At the MACE-MPA-0 (machine-learned potential) level, Ag2In4Ni2BiSb3 in C2 (remark: doubtful: the cell and its end members may not have kept one structure) shows a ΔE_mix vs. F222 AgIn₂NiBi₂ and F222 AgIn₂NiSb₂ of -4.357 meV per atom.